Calculated properties

[DFT-LDA] KNa2Cl3 (potassium sodium chloride) (Immm) (remark: without LO-TO splitting): top zone-centre optical mode = 240 cm-1
[revPBE] LuPtNiSi2 (lutetium platinum nickel silicide) (I4mm) (remark: without LO-TO splitting): top zone-centre optical mode = 354 cm-1
[PET-OMat-S (machine-learned potential)] Ti2NbTaSi8 (titanium niobium tantalum silicide) (Pmm2) (remark: without LO-TO splitting): top zone-centre optical mode = 441 cm-1
[MACE-MPA-0+D3(BJ) (machine-learned potential)] LiCH3O3 (Pna21), under biaxial strain of -1.5% in the (001) plane, other dimensions fixed (remark: without LO-TO splitting): top zone-centre optical mode = 3402 cm-1
[SevenNet-l3i5 (machine-learned potential)] Ag3Bi2SbTe6 (P-3m1) (remark: without LO-TO splitting): top zone-centre optical mode = 132 cm-1
[PET-MAD-S 1.6 (machine-learned potential)] Hg3Zn3Se2Te4 (P3m1) (remark: without LO-TO splitting): top zone-centre optical mode = 212 cm-1
[DFT (PBE)] ordered In0.75Ga0.25P (P-43m) (remark: without LO-TO splitting): top zone-centre optical mode = 318 cm-1
[SevenNet-0 (machine-learned potential)] FePb3S4 (iron lead sulfide) (Cmmm) (remark: without LO-TO splitting): top zone-centre optical mode = 268 cm-1
[GFN1-xTB (tight binding)] Al2Ga5P2As5 (R3m) (remark: without LO-TO splitting): top zone-centre optical mode = 360 cm-1
[DFT (PBE)] Pb2F2ClBr (P4mm), +1.5% strain applied along the [100] axis (remark: without LO-TO splitting): top zone-centre optical mode = 265 cm-1
[DFT (PBE)] ZnSnN2 (P3m1) (remark: without LO-TO splitting): top zone-centre optical mode = 598 cm-1
[DFT (PBEsol)] ordered Sc0.5In0.5N (Pmn21), +2.4% strain along the [001] axis, no transverse cell relaxation (remark: without LO-TO splitting): top zone-centre optical mode = 604 cm-1
[DFT (r2SCAN)] AlIn2Sb2As (P3m1), (0001) in-plane biaxial strain of +2.4% (remark: without LO-TO splitting): top zone-centre optical mode = 343 cm-1
[EAM (force field)] tetrataenite (FeNi), (001) in-plane biaxial strain of -0.5% (remark: without LO-TO splitting): top zone-centre optical mode = 508 cm-1
[CHGNet 0.3.0 (machine-learned potential)] WSSe, atomically thin sheet (remark: without LO-TO splitting): top zone-centre optical mode = 392 cm-1
[DFT (PBE)] YAlO3 (R-3c) (remark: without LO-TO splitting): top zone-centre optical mode = 739 cm-1